Computed values

At the HSE12 level, CuSnO2 [C2/m] ((010) biaxial strain, ε = -3%) shows a calculated band gap of 2.47 eV.
According to MS0, Ta5CoSi2 [P-4m2] has an energy of formation of -0.16 eV/atom.
At the HSE06 level, hcp Lu (uniaxial strain ∥ [11-20]: -0.75%) shows a density of states within about 0.2 eV of the Fermi level of 1.557 states/eV per atom, a mean Fermi velocity of 3.159 10⁵ m/s, an energy relative to the unstrained cell of 0.278 meV/atom and a uniaxial stress, positive in tension of -0.453 GPa.
At the r2SCAN level, MgGaSiN3 [Cc] ((001) biaxial strain, ε = +1%) shows a mean electron mass of 0.31 m_e.
According to AM05, Y2Ni3AlGe4 [P-4m2] (remark: doubtful) has a density of states within about 0.2 eV of the Fermi level of 0.330 states/eV per atom.
At the PBEsol+SOC level, MnPtCu2 [P4/mmm] (under 5 GPa) shows a density of states within about 0.2 eV of the Fermi level of 0.370 states/eV per atom, a largest spin moment on one atom of 3.750 μB and a largest orbital moment on one atom, in size of 0.041 μB.
According to r2SCAN+rVV10, Pt5Cu3 [Cmmm] has a density of states within about 0.2 eV of the Fermi level of 0.771 states/eV per atom.
At the HSE06+D3(BJ) level, C15H26O3S [P1] (at 1.5 GPa) shows a calculated band gap of 5.85 eV.
At the LDA level, Na3CrCl6 [P-31c] shows a net moment of 0.30 μB/atom.
At the HSE06 level, Mo2IrAg2Pt3 [Pmm2] shows a calculated band gap of 0.00 eV.
At the LDA level, C30H15IN9 [P1] (under 1 GPa) shows a net moment of 0.00 μB/atom.
According to r2SCAN0, Li2AlGaSe4 [I-4] has an onset of strong absorption (10 per μm) of 4.962 eV, a reflectance at 589 nm of 13.95 %, a refractive index at 589 nm of 2.192, an extinction coefficient at 589 nm of 0.000, a refractive index at 193 nm of 2.982 and an extinction coefficient at 193 nm of 1.085.
At the HSE06 level, TaRhGa [Pnma] shows a calculated band gap of 0.00 eV.
According to HSE06+D3(BJ), Zr3S2Se2Te2 [P-3m1] (17% unlike-species pairs, P-3m1 ordering) has a density of states within about 0.4 eV of the Fermi level of 0.153 states/eV per atom.
According to PBEsol, NiSe [Cmcm] has an elastic Debye temperature of 269.9 K.
At the r2SCAN level, PdNiSn4 [P4/mmm] (uniaxial strain ∥ [001]: +2.25%) shows a mean transverse strain of -0.674 %.